A complex of a nitrogen monovacancy and boron-site silicon in c-boron nitride (charge -1, spin 1/2, about C1 symmetry, nucleus: B with 3 N at 1.54 to 1.61 Å and 1 Si at 2.02 Å, 2.7 Å from the atom with the most spin) was studied in r2SCAN on HSE06 geometries (remark: in a test radical the isotropic part was over 25% off the all-electron value), where its ¹¹B Fermi contact term A_iso equals 56.4 MHz and its b(¹¹B) (A∥ = a + 2b) equals 7.75 MHz.